Calculated properties

1. Nd<sub>3</sub>K<sub>3</sub>P<sub>4</sub>S<sub>16</sub> (space group C2/c): r2SCAN+rVV10 effective hole mass along a direction 2° from the a axis 4.7 m_e, hole mass along the b-axis 12 m_e, m* of holes at 2° from the normal to (001) 21 m_e
2. TlNdSe<sub>2</sub>O<sub>8</sub> (space group C2/m): r2SCAN hole effective mass along a direction 19° from [10−1] 1.6 m_e, hole mass along the b-axis 3.2 m_e, hole effective mass along a direction 16° from [101] 6.1 m_e
3. zirconium tungstate (space group Pmn2<sub>1</sub>): r2SCAN hole eff. mass (c direction) 2.1 m_e, effective hole mass parallel to a 7.1 m_e, hole mass along the b-axis 9.1 m_e
4. Cs<sub>3</sub>Ho<sub>3</sub>PuS<sub>8</sub> (cesium holmium plutonium sulfide) (space group R-3m): r2SCAN+rVV10 effective mass of holes in the a–b plane 1.3 m_e, hole eff. mass (c direction) 10 m_e